crystal & symmetry & functional & result \\
\hline
La8RuIr5 & No. 82 & r²SCAN & PDOS(E_F) of lanthanum 5d orbitals per eV per atom of La 0.57; PDOS(E_F) of lanthanum 4f orbitals per eV per atom of La 0.059; PDOS(E_F) of ruthenium 4d orbitals per eV per atom of Ru 0.38; PDOS(E_F) of iridium 5d orbitals per eV per atom of Ir 0.19 \\
ordered Mg0.5Zn0.5Cu2In & No. 123 & r²SCAN & PDOS(E_F) of copper 3d orbitals per eV per atom of Cu 0.050; PDOS(E_F) of zinc 3d orbitals per eV per atom of Zn 0.006; PDOS(E_F) of indium 5s orbitals per eV per atom of In 0.045; PDOS(E_F) of indium 5p orbitals per eV per atom of In 0.36 \\
MgCoNi & No. 74 & r²SCAN & PDOS(E_F) of cobalt 3d orbitals per eV per atom of Co 0.70; PDOS(E_F) of nickel 3d orbitals per eV per atom of Ni 0.43 \\
YCuP2 & No. 42 & r²SCAN & PDOS(E_F) of yttrium 4d orbitals per eV per atom of Y 0.13; PDOS(E_F) of copper 3d orbitals per eV per atom of Cu 0.081; PDOS(E_F) of phosphorus 3p orbitals per eV per atom of P 0.19 \\
FeCr2IrO8 & No. 65 & r2SCAN+U & PDOS(E_F) of iron 3d orbitals per eV per atom of Fe 0.16; PDOS(E_F) of chromium 3d orbitals per eV per atom of Cr 0.50; PDOS(E_F) of iridium 5d orbitals per eV per atom of Ir 1.32; PDOS(E_F) of oxygen 2p orbitals per eV per atom of O 0.32 \\
HfIr4Zn2Ga & No. 123 & r²SCAN & PDOS(E_F) of hafnium 5d orbitals per eV per atom of Hf 0.16; PDOS(E_F) of iridium 5d orbitals per eV per atom of Ir 0.21; PDOS(E_F) of zinc 3d orbitals per eV per atom of Zn 0.007; PDOS(E_F) of gallium 4s orbitals per eV per atom of Ga 0.008; PDOS(E_F) of gallium 4p orbitals per eV per atom of Ga 0.063 \\
VCo15Ni4 & No. 123 & r²SCAN & PDOS(E_F) of vanadium 3d orbitals per eV per atom of V 0.75; PDOS(E_F) of cobalt 3d orbitals per eV per atom of Co 0.78; PDOS(E_F) of nickel 3d orbitals per eV per atom of Ni 0.71 \\
orthorhombic EuNbO3 & - & r²SCAN & PDOS(E_F) of europium 5d orbitals per eV per atom of Eu 0.060; PDOS(E_F) of europium 4f orbitals per eV per atom of Eu 0.22; PDOS(E_F) of niobium 4d orbitals per eV per atom of Nb 1.15; PDOS(E_F) of oxygen 2p orbitals per eV per atom of O 0.063 \\
FePd2Pt9 & No. 123 & r²SCAN & PDOS(E_F) of iron 3d orbitals per eV per atom of Fe 0.31; PDOS(E_F) of palladium 4d orbitals per eV per atom of Pd 1.21; PDOS(E_F) of platinum 5d orbitals per eV per atom of Pt 1.11 \\
TiPdP & No. 62 & r²SCAN & PDOS(E_F) of titanium 3d orbitals per eV per atom of Ti 1.03; PDOS(E_F) of palladium 4d orbitals per eV per atom of Pd 0.17; PDOS(E_F) of phosphorus 3p orbitals per eV per atom of P 0.090 \\
Ba2Pd2Ag & No. 15 & r²SCAN & PDOS(E_F) of barium 5d orbitals per eV per atom of Ba 0.46; PDOS(E_F) of palladium 4d orbitals per eV per atom of Pd 0.11; PDOS(E_F) of silver 4d orbitals per eV per atom of Ag 0.031 \\
CuPtSe4 & No. 10 & r²SCAN & PDOS(E_F) of copper 3d orbitals per eV per atom of Cu 0.36; PDOS(E_F) of platinum 5d orbitals per eV per atom of Pt 0.29; PDOS(E_F) of selenium 4p orbitals per eV per atom of Se 0.42 \\
NiRuCuGe & No. 216 & r²SCAN & PDOS(E_F) of nickel 3d orbitals per eV per atom of Ni 0.55; PDOS(E_F) of ruthenium 4d orbitals per eV per atom of Ru 0.91; PDOS(E_F) of copper 3d orbitals per eV per atom of Cu 0.17; PDOS(E_F) of germanium 4s orbitals per eV per atom of Ge 0.014; PDOS(E_F) of germanium 4p orbitals per eV per atom of Ge 0.10 \\
ZrTi2PdO & No. 140 & r²SCAN & PDOS(E_F) of zirconium 4d orbitals per eV per atom of Zr 0.76; PDOS(E_F) of titanium 3d orbitals per eV per atom of Ti 0.82; PDOS(E_F) of palladium 4d orbitals per eV per atom of Pd 0.25; PDOS(E_F) of oxygen 2p orbitals per eV per atom of O 0.030 \\
La3GaN & No. 74 & r2SCAN+rVV10 & PDOS(E_F) of lanthanum 5d orbitals per eV per atom of La 0.60; PDOS(E_F) of lanthanum 4f orbitals per eV per atom of La 0.060; PDOS(E_F) of gallium 4s orbitals per eV per atom of Ga 0.003; PDOS(E_F) of gallium 4p orbitals per eV per atom of Ga 0.26; PDOS(E_F) of nitrogen 2p orbitals per eV per atom of N 0.036 \\
ScVC2 & No. 194 & r²SCAN & PDOS(E_F) of scandium 3d orbitals per eV per atom of Sc 0.32; PDOS(E_F) of vanadium 3d orbitals per eV per atom of V 0.82; PDOS(E_F) of carbon 2p orbitals per eV per atom of C 0.058 \\
MgHfNi2 & No. 225 & r²SCAN & PDOS(E_F) of hafnium 5d orbitals per eV per atom of Hf 0.78; PDOS(E_F) of nickel 3d orbitals per eV per atom of Ni 0.55 \\
SrIn4Sn4 & No. 137 & r²SCAN & PDOS(E_F) of strontium 4d orbitals per eV per atom of Sr 0.093; PDOS(E_F) of indium 5s orbitals per eV per atom of In 0.038; PDOS(E_F) of indium 5p orbitals per eV per atom of In 0.12; PDOS(E_F) of tin 5s orbitals per eV per atom of Sn 0.040; PDOS(E_F) of tin 5p orbitals per eV per atom of Sn 0.17 \\
Ru2IrGa3 & No. 123 & r²SCAN & PDOS(E_F) of ruthenium 4d orbitals per eV per atom of Ru 1.34; PDOS(E_F) of iridium 5d orbitals per eV per atom of Ir 0.34; PDOS(E_F) of gallium 4s orbitals per eV per atom of Ga 0.015; PDOS(E_F) of gallium 4p orbitals per eV per atom of Ga 0.11 \\
Ca2Ni3PdSn4 & No. 115 & r²SCAN & PDOS(E_F) of calcium 3d orbitals per eV per atom of Ca 0.36; PDOS(E_F) of nickel 3d orbitals per eV per atom of Ni 0.54; PDOS(E_F) of palladium 4d orbitals per eV per atom of Pd 0.27; PDOS(E_F) of tin 5s orbitals per eV per atom of Sn 0.037; PDOS(E_F) of tin 5p orbitals per eV per atom of Sn 0.45 \\
YMg9Pd3 & No. 12 & r²SCAN & PDOS(E_F) of yttrium 4d orbitals per eV per atom of Y 1.73; PDOS(E_F) of palladium 4d orbitals per eV per atom of Pd 0.13 \\
La2CuSnSe5 & No. 36 & r2SCAN+rVV10 & PDOS(E_F) of lanthanum 5d orbitals per eV per atom of La 0.13; PDOS(E_F) of lanthanum 4f orbitals per eV per atom of La 0.058; PDOS(E_F) of copper 3d orbitals per eV per atom of Cu 0.23; PDOS(E_F) of tin 5s orbitals per eV per atom of Sn 0.57; PDOS(E_F) of tin 5p orbitals per eV per atom of Sn 0.068; PDOS(E_F) of selenium 4p orbitals per eV per atom of Se 0.29 \\
MnPt6Ge & No. 123 & r²SCAN & PDOS(E_F) of manganese 3d orbitals per eV per atom of Mn 0.13; PDOS(E_F) of platinum 5d orbitals per eV per atom of Pt 0.78; PDOS(E_F) of germanium 4s orbitals per eV per atom of Ge 0.042; PDOS(E_F) of germanium 4p orbitals per eV per atom of Ge 0.12 \\
Y3Pt4Si2 & No. 12 & r²SCAN & PDOS(E_F) of yttrium 4d orbitals per eV per atom of Y 0.52; PDOS(E_F) of platinum 5d orbitals per eV per atom of Pt 0.20; PDOS(E_F) of silicon 3p orbitals per eV per atom of Si 0.40 \\